[r2SCAN] IrSnV [F-43m]: formation energy = -0.41 eV per atom
[MACE-MPA-0 (machine-learned potential)] CaIInO2 [C2/m]: formation energy = -2.03 eV per atom
[revTPSS] LiY2AuO2Te2 [P-4m2] (remark: doubtful: it includes the strain energy of another functional's geometry): formation energy = -2.04 eV per atom
[PBEsol] AlCuPtRu [Pmmm]: formation energy = -0.39 eV per atom
[MACE-MPA-0 (machine-learned potential)] HfSc2B6 [P6/mmm]: formation energy = -0.94 eV per atom
[HSE06] Ag3Pd [I4/mmm]: formation energy = -0.10 eV per atom
[r2SCAN] Ag2BeSnTe4 [I-42m]: formation energy = -0.21 eV per atom
[PET-MAD-S 1.6 (machine-learned potential)] AgBaMg [I4/mmm]: formation energy = -0.22 eV per atom
[OFR2] Ba3CaN2O [P4/mmm] (remark: doubtful: it includes the strain energy of another functional's geometry): formation energy = -1.05 eV per atom
[r2SCAN+rVV10] Zn2TiO4 [Imma]: formation energy = -2.39 eV per atom [measured: Zn2TiO4 (Fd-3m): formation enthalpy = -1650 kJ/mol (298 K)]
[SCAN] CdCu2SSeSnTe2 [Cm] (remark: doubtful: it includes the strain energy of another functional's geometry): formation energy = -0.31 eV per atom
[r2SCAN] GeMoSi [P-62m]: formation energy = 0.21 eV per atom
[RPA@r2SCAN] AlH6K2Li [Fm-3m]: formation energy = -0.37 eV per atom
[PET-MAD-S 1.6 (machine-learned potential)] C2KPtRb [P3m1]: formation energy = -0.20 eV per atom
[r2SCAN] MgYCu2 [Fm-3m]: formation energy = -0.19 eV per atom
[PBEsol] AgAuSe2Sr2Te4Y2 [Amm2]: formation energy = -1.31 eV per atom